DFT results

Co4 Ga1 In1 Y4 in #12 by DFT (LDA) → net magnetic moment 0.03 μB per atom